DFT results

wurtzite Al0.75Sc0.25N with Ga on 8.33% of the cation sites, (0001) film at -1% biaxial strain, one quasi-random Al32Sc12Ga4N48 cell, single domain / r2SCAN meta-GGA (remark: the same calculation in r2SCAN+rVV10 missed its lab check) / d33,f (clamped film, out-of-plane) 6.24 pm/V
interstitial C near the interface of SiO2 on 4H-SiC(1-100), 0.2 Å into the 4H-SiC from interface 1, bonded to 1 C + 1 O at charge +2, bonded to 1 C + 1 O + 1 Si at charge -4, Fermi level at the VBM of 4H-SiC, against graphite / r2SCAN meta-GGA (remark: one site in one model; includes a wider rearrangement of the stack; not converged with the cell's size; an unsure charge correction; its depth differs with its charge; not checked against measurements) / ΔH_f (q = -3) 6.66 eV / ΔH_f (q = -4) 9.63 eV
one Ni adatom on free-standing monolayer 1H-MoS₂ with a 21.8° pentagon-heptagon tilt boundary containing S-S bonds / r²SCAN+rVV10 (remark: not checked against measurements; leaving the opening costs more) / energy barrier for passing through the monolayer from its lowest-energy site 1.44 eV
[Ga(H₃SiO₄)(H₂O)₅]²⁺(aq), octahedral, singlet, ligand bound by 1 O, protonated at O ×3; ligand, in any protonation state: silicate / B3LYP-D4/C-PCM with no outer waters / maximum harmonic frequency ω_max 3807 cm⁻¹